{"formula": "barium bismuth fluoride BaBi₂F₁₂", "sg": "P-1", "case": "two-dimensional (2D) nanosheet, 1 ML", "xc": "HSE06+D3(BJ)", "remark": "doubtful", "harmonic mean of the directional hole effective masses [m_e]": 6.242}
{"formula": "half-Heusler CoGeNb", "xc": "OFR2", "remark": "doubtful", "harmonic mean of the directional hole effective masses [m_e]": 0.591}
{"formula": "FHK₂", "sg": "R-3m", "xc": "r2SCAN", "harmonic mean of the directional hole effective masses [m_e]": 4.330}
{"formula": "yttrium scandium nitride YSc₂N₃", "sg": "Cmcm", "xc": "TASK", "harmonic mean of the directional hole effective masses [m_e]": 0.365}
{"formula": "Cs₂KMg₂Te₄Tl", "sg": "Cm", "xc": "AM05", "remark": "doubtful", "harmonic mean of the directional hole effective masses [m_e]": 0.712}
{"formula": "ordered Mg₀.₇₅Zn₀.₂₅Se", "sg": "I-42m", "xc": "HSE06", "harmonic mean of the directional hole effective masses [m_e]": 0.467}
{"formula": "Cs3Bi3S3TeSe2", "sg": "Cm", "xc": "r2SCAN", "remark": "doubtful", "harmonic mean of the directional hole effective masses [m_e]": 0.768}
{"formula": "ordered Cu₂ZnSn₀.₅Ge₀.₅Se₄", "sg": "Amm2", "xc": "LAK", "remark": "doubtful: the gap is so narrow that the bands may be inverted", "harmonic mean of the directional hole effective masses [m_e]": 0.169}
{"formula": "AsBrS", "sg": "P2₁/m", "xc": "TASK", "harmonic mean of the directional hole effective masses [m_e]": 1.238}
{"formula": "Cd₂Li₃Rb₃S₆Zn", "sg": "F222", "xc": "r2SCAN", "harmonic mean of the directional hole effective masses [m_e]": 1.014, "enthalpy of mixing ΔH_mix from the I-4m2 end members RbLiCdS₂ and RbLiZnS₂ [meV atom⁻¹]": -2.235}
{"formula": "Ba2SrS3", "sg": "P-3m1", "xc": "HLE17", "harmonic mean of the directional hole effective masses [m_e]": 0.766}
{"formula": "BeGeP₄SnZn", "sg": "I-4", "xc": "HSE06", "harmonic mean of the directional hole effective masses [m_e]": 0.238, "enthalpy of mixing ΔH_mix from the I-4 end members Be₂SnGeP₄ and Zn₂SnGeP₄ [meV atom⁻¹]": 20.71}